DFT results

## Nb2WAu2 (space group I4/mmm)
r2SCAN results
density of states within about 0.2 eV of the Fermi energy: 0.523 states/eV per atom
intraband plasma frequency ω_p (isotropic average): 3.532 eV
bare in-plane plasma frequency ω_p,ab: 3.317 eV
ħω_p,c: 3.928 eV
(ρλ)_avg over directions: 17.61 10⁻¹⁶ Ω m²
basal-plane ρλ: 19.32 10⁻¹⁶ Ω m²

## LaNi2PO (space group Cmcm)
PBEsol results
density of states within about 0.2 eV of the Fermi energy: 0.468 states/eV per atom
polycrystalline shear modulus in the Voigt-Reuss-Hill approximation: 78.39 GPa
Hill-averaged Young's modulus: 202.5 GPa
Poisson's ratio (Voigt–Reuss–Hill average): 0.292
speed of sound (longitudinal, polycrystalline): 5.946 km/s
S-wave velocity of the polycrystalline material: 3.225 km/s

## PdPtAuCu2 (space group Cm), at 10 GPa
r2SCAN results
density of states within about 0.2 eV of the Fermi energy: 0.377 states/eV per atom

## Ta2CSb (space group P6_3/mmc)
LAK results
density of states within about 0.2 eV of the Fermi energy: 0.413 states/eV per atom

## Cu3Sn (space group Pm-3m)
PBEsol+SOC results
density of states within about 0.2 eV of the Fermi energy: 0.301 states/eV per atom
avg. Fermi velocity v_F: 10.31 10⁵ m/s

## Sb3AlN3P (space group P3m1), on the lattice of In3AlN3P
HSE06 results
density of states within about 0.2 eV of the Fermi energy: 0.259 states/eV per atom

## TiAgZn2 (space group Fm-3m)
HSE06 results
density of states within about 0.2 eV of the Fermi energy: 0.469 states/eV per atom
avg. Fermi velocity v_F: 4.760 10⁵ m/s

## HfZrB4 (space group Pmmm)
HSE06 results
density of states within about 0.2 eV of the Fermi energy: 0.080 states/eV per atom